Computed values

Compound  Space group  System  Functional  Remark  Result  lab value
Sc2Ga2AlN5  R3m  -  r2SCAN+rVV10  -  effective mass of electrons 0.25 m0  -
K2Cd2OSe2  C2/m  (010)-plane biaxial strain: +3%  SevenNet-0 (machine-learned potential)  without LO-TO splitting  top zone-centre optical mode 455 1/cm  -
Nb3VAu3  P-6m2  -  WC  not the ground state  net magnetization 0.24 Bohr magnetons per atom  -
Ba3La  P-6m2  -  DFT-HSE06  -  cell volume per atom 56.4 Å³/atom  -
YSc2In3S6  C2/m  -  DFT-r2SCAN  -  cell volume per atom 23.7 Å³/atom  -
Sb3AlAs4  P3m1  in the In3AlAs4 lattice  AM05+SOC  -  density of states within about 0.2 eV of the Fermi energy 0.497 states/eV per atom  -
CrAu2  Fmmm  -  DFT-r2SCAN  -  cell volume per atom 16.7 Å³/atom  -
In3SbS3  Cm  -  DFT-r2SCAN  -  average Sb-site bond length (4 nearest neighbors) 2.784 Å  -
BaPtBiO6  P312  uniaxially strained by -0.5% along [11-20]  DFT-r2SCAN  -  unit-cell parameter a 5.451 Å; lattice constant c 5.769 Å; ρ_calc 7.159 g/cm3; average nearest-neighbor distance 2.068 Å; shortest Ba nearest-neighbour distance 2.682 Å; maximum distance from Ba to its first-shell neighbors 2.687 Å  -
Ti4CuAl3  P3m1  -  DFT-r2SCAN  -  density of states within about 0.2 eV of the Fermi energy 0.812 states/eV per atom  -
PdRu7Si4  I-42m  in the PdPt7Si4 lattice  mBEEF  -  density of states within about 0.4 eV of the Fermi energy 1.117 states/eV per atom  -
stannite-type MgCu2SnS4  -  -  DFT-r2SCAN  -  computed VBM–CBM gap 0.62 eV  band gap 1.6 eV
Zn5Se2Te3  I-4m2  -  DFT-r2SCAN  without LO-TO splitting  top zone-centre optical mode 220 1/cm  -
WNb5C6  P-6m2  -  DFT-PBEsol  -  cell volume per atom 11.1 Å³/atom  -
Ag2B  Fm-3m  -  DFT-HSE06  -  computed VBM–CBM gap 0.00 eV  -
CaLa2Ga  P4mm  -  DFT-r2SCAN  -  density of states within about 0.2 eV of the Fermi energy 0.906 states/eV per atom; Fermi velocity averaged over the Fermi surface 2.599 10⁵ m/s; orientationally averaged unscreened plasma frequency 2.529 eV; free-carrier plasma energy in the ab plane 2.934 eV; Drude ħω_p (c-axis component) 1.404 eV; mean ρ_0 × λ over crystal directions 27.30 10⁻¹⁶ Ω m²  -
molybdenum diarsenide  C2/m  relaxed from C2  PET-OMAD-S (machine-learned potential)  without LO-TO splitting  top zone-centre optical mode 295 1/cm  -
AlInGa2N2As2  Pm  +4.5% biaxial strain parallel to (001), zero out-of-plane strain  PET-OMat-S (machine-learned potential)  without LO-TO splitting  top zone-centre optical mode 486 1/cm  -
fluorite-type PtAl2  Fm-3m  +1.2% uniaxial strain along [111]  DFT-r2SCAN  without LO-TO splitting  top zone-centre optical mode 295 1/cm  -
Ni2AuCd  P4/mmm  -  WC  -  density of states within about 0.2 eV of the Fermi energy 1.028 states/eV per atom; Fermi velocity averaged over the Fermi surface 2.786 10⁵ m/s  -
BaPdSbO6  P312  -  r2SCAN+rVV10  -  cell volume per atom 15.3 Å³/atom  -
TiWP  Pmmn  -  MACE-MPA-0 (machine-learned potential)  without LO-TO splitting  top zone-centre optical mode 401 1/cm  -
Na2Li4PSb  Pmm2  -  DFT-r2SCAN  -  effective mass of electrons 0.50 m0  -
ScRh2NiB  P4/mmm  -  DFT-PBEsol  -  softest optical mode frequency at q = 0 (negative if unstable) 109.6 1/cm  -